Q: What does DFT-r2SCAN give for the rubidium beryllium fluoride RbBe2F5 [C2, monoclinic]?
A: The crystal density is 2.75 g cm⁻³.

Task: estimate the DFT-r2SCAN result for Na3H3O2 [C2, monoclinic].
Answer: crystal density 2.01 g cm⁻³, energy relative to the most stable decomposition products 17 meV per atom and cohesive energy (E_coh) 3.13 eV per atom

Q: What does DFT-r2SCAN give for Pt2Be intermetallic [Fm-3m, cubic]?
A: The crystal density is 16.20 g cm⁻³, the energy relative to the most stable decomposition products is 43 meV per atom, the cohesive energy (E_coh) is 5.60 eV per atom and the density of states at the Fermi level is 0.34 per eV per atom.

Q: What does r2SCAN+rVV10 give for SnP2S6 [C2]?
A: The crystal density is 3.02 g cm⁻³ and the cohesive energy (E_coh) is 3.60 eV per atom.

Q: What does DFT-r2SCAN give for La3Pt intermetallic [Pnma, orthorhombic]?
A: The crystal density is 7.89 g cm⁻³, the energy relative to the most stable decomposition products is 9 meV per atom, the cohesive energy (E_coh) is 5.06 eV per atom and the density of states at the Fermi level is 0.85 per eV per atom.

Task: estimate the DFT-r2SCAN result for Ba2CaLaBi3 intermetallic [P213, cubic].
Answer: crystal density 6.59 g cm⁻³, energy relative to the most stable decomposition products 53 meV per atom and cohesive energy (E_coh) 3.59 eV per atom

Task: estimate the r2SCAN+rVV10 result for the sodium palladium bismuth antimonide Na8PdBi7Sb2 [P4/mmm, tetragonal].
Answer: crystal density 6.94 g cm⁻³, energy relative to the most stable decomposition products 41 meV per atom, cohesive energy (E_coh) 2.41 eV per atom and density of states at the Fermi level 0.39 per eV per atom

Q: What does DFT-r2SCAN give for the potassium calcium iridium hydride KCaIrH6 [P3m1, trigonal]?
A: The crystal density is 3.88 g cm⁻³ and the cohesive energy (E_coh) is 3.23 eV per atom.

Task: estimate the DFT-r2SCAN result for perovskite TmLaO3.
Answer: crystal density 8.04 g cm⁻³ and energy relative to the most stable decomposition products -5 meV per atom

Task: estimate the r2SCAN+rVV10 result for the zirconium thallium antimonide Zr5TlSb2 [I4/mcm, tetragonal].
Answer: crystal density 8.44 g cm⁻³, energy relative to the most stable decomposition products -9 meV per atom, cohesive energy (E_coh) 5.37 eV per atom and density of states at the Fermi level 0.55 per eV per atom

Q: What does DFT-r2SCAN give for Sr4NiAu intermetallic [Pmc21, orthorhombic]?
A: The crystal density is 4.50 g cm⁻³, the energy relative to the most stable decomposition products is 51 meV per atom, the cohesive energy (E_coh) is 2.80 eV per atom and the density of states at the Fermi level is 0.70 per eV per atom.

Q: What does r2SCAN+D4 give for GeSF2 [Cmc21, orthorhombic]?
A: The crystal density is 2.96 g cm⁻³ and the energy relative to the most stable decomposition products is 24 meV per atom.

Task: estimate the DFT-r2SCAN result for the copper gold selenide CuAuSe4 [P21/m, monoclinic].
Answer: crystal density 7.06 g cm⁻³, energy relative to the most stable decomposition products -6 meV per atom and cohesive energy (E_coh) 3.02 eV per atom

Task: estimate the DFT-r2SCAN result for K2(NH2)Br [Cmm2].
Answer: crystal density 2.41 g cm⁻³, energy relative to the most stable decomposition products 30 meV per atom and cohesive energy (E_coh) 3.00 eV per atom

Task: estimate the DFT-r2SCAN result for the lithium gold telluride Li3AuTe2 [Pn-3m, cubic].
Answer: crystal density 5.63 g cm⁻³, energy relative to the most stable decomposition products 64 meV per atom, cohesive energy (E_coh) 2.97 eV per atom and density of states at the Fermi level 0.02 per eV per atom

Task: estimate the r2SCAN+D4 result for Lu2CN2Cl4 [C2/m, monoclinic].
Answer: crystal density 4.36 g cm⁻³

Q: What does DFT-r2SCAN give for SrIn4 [Imma]?
A: The crystal density is 6.48 g cm⁻³, the energy relative to the most stable decomposition products is 49 meV per atom, the cohesive energy (E_coh) is 2.64 eV per atom and the density of states at the Fermi level is 0.39 per eV per atom.

Q: What does DFT-r2SCAN give for Th2Zn intermetallic [I4/mcm, tetragonal]?
A: The crystal density is 10.89 g cm⁻³, the energy relative to the most stable decomposition products is -7 meV per atom, the cohesive energy (E_coh) is 4.62 eV per atom and the density of states at the Fermi level is 0.92 per eV per atom.

Task: estimate the DFT-r2SCAN result for FrBiF6 [R-3].
Answer: crystal density 5.77 g cm⁻³ and energy relative to the most stable decomposition products -131 meV per atom

Q: What does r2SCAN+rVV10 give for the thallium iodide TlI5 [Immm, orthorhombic]?
A: The crystal density is 5.23 g cm⁻³ and the cohesive energy (E_coh) is 1.78 eV per atom.

Task: estimate the DFT-r2SCAN result for CsSbP2O8 [R-3, rhombohedral].
Answer: crystal density 3.92 g cm⁻³, energy relative to the most stable decomposition products -36 meV per atom and cohesive energy (E_coh) 4.92 eV per atom

Task: estimate the r2SCAN+rVV10 result for protactinium tetrachloride [I41/amd, tetragonal].
Answer: crystal density 4.71 g cm⁻³, energy relative to the most stable decomposition products -123 meV per atom and cohesive energy (E_coh) 4.72 eV per atom
When it is measured, the density is 4.72 g/cm³ (298 K).

Task: estimate the optB86b-vdW result for TcW2AsSe5 [Cm, monoclinic].
Answer: crystal density 8.53 g cm⁻³ and energy relative to the most stable decomposition products 53 meV per atom

Q: What does DFT-r2SCAN give for 2H-copper indium oxide [P63/mmc, hexagonal]?
A: The crystal density is 6.38 g cm⁻³.

Task: estimate the DFT-r2SCAN result for the copper magnesium chloride CuMgCl3 [R-3c, rhombohedral].
Answer: crystal density 3.18 g cm⁻³, energy relative to the most stable decomposition products 57 meV per atom and cohesive energy (E_coh) 3.38 eV per atom

Task: estimate the r2SCAN+rVV10 result for the cesium thallium bismuth sulfide CsTlBi2S4 [Pm, monoclinic].
Answer: crystal density 6.30 g cm⁻³, energy relative to the most stable decomposition products 7 meV per atom and cohesive energy (E_coh) 3.28 eV per atom

Q: What does DFT-r2SCAN give for MgCdGeSe4 [I-4]?
A: The crystal density is 4.66 g cm⁻³, the energy relative to the most stable decomposition products is 35 meV per atom and the cohesive energy (E_coh) is 3.14 eV per atom.

Q: What does DFT-r2SCAN give for osmium diphosphide [P21/m, monoclinic] (spin polarization neglected)?
A: The crystal density is 8.65 g cm⁻³ and the cohesive energy (E_coh) is 5.33 eV per atom.
Experiment gives OsP2 (Pnnm) a density of 9.531 g/cm³ (300 K).

Task: estimate the DFT-r2SCAN result for sodium hexafluoroarsenate [Fm-3m, cubic].
Answer: crystal density 2.71 g cm⁻³ and energy relative to the most stable decomposition products 9 meV per atom

Q: What does DFT-r2SCAN give for Ti2MgCN2 [P63/mmc, hexagonal]?
A: The crystal density is 4.43 g cm⁻³, the energy relative to the most stable decomposition products is 89 meV per atom, the cohesive energy (E_coh) is 6.00 eV per atom and the density of states at the Fermi level is 0.11 per eV per atom.

Task: estimate the DFT-r2SCAN result for the lutetium scandium nickel boride LuScNi2B8 [Amm2, orthorhombic].
Answer: crystal density 6.55 g cm⁻³, cohesive energy (E_coh) 6.19 eV per atom and density of states at the Fermi level 0.309 per eV per atom

Q: What does DFT-r2SCAN give for YCdSi [I4/mmm]?
A: The crystal density is 5.83 g cm⁻³, the energy relative to the most stable decomposition products is 73 meV per atom, the cohesive energy (E_coh) is 3.83 eV per atom and the density of states at the Fermi level is 0.26 per eV per atom.